[SevenNet-l3i5 (machine-learned potential)] Ir3AgCu4 (Pmm2): Hill shear modulus = 48.53 GPa, isotropic Young's modulus in the Voigt–Reuss–Hill (VRH) scheme = 134.0 GPa, ν_VRH = 0.380, speed of sound (longitudinal, polycrystalline) = 4.227 km s⁻¹, polycrystalline shear wave velocity = 1.858 km s⁻¹, Debye temperature from elastic constants = 260.0 K
[DFT-PBEsol] SrNiO3 (P6_3mc): Hill shear modulus = 24.05 GPa, isotropic Young's modulus in the Voigt–Reuss–Hill (VRH) scheme = 65.80 GPa, C11 = 166.4 GPa, C12 = 52.36 GPa, C13 = 26.04 GPa
[PET-OMat-S (machine-learned potential)] VCu (P4/mmm): Hill shear modulus = 45.19 GPa, isotropic Young's modulus in the Voigt–Reuss–Hill (VRH) scheme = 123.9 GPa, C11 = 232.9 GPa, C12 = 119.8 GPa, C13 = 129.7 GPa, C33 = 214.9 GPa
[PET-OMat-S (machine-learned potential)] CsTlCu2Br4 (I222): Hill shear modulus = 1.95 GPa, isotropic Young's modulus in the Voigt–Reuss–Hill (VRH) scheme = 5.35 GPa, ν_VRH = 0.372, speed of sound (longitudinal, polycrystalline) = 1.486 km s⁻¹, polycrystalline shear wave velocity = 0.671 km s⁻¹, Debye temperature from elastic constants = 67.25 K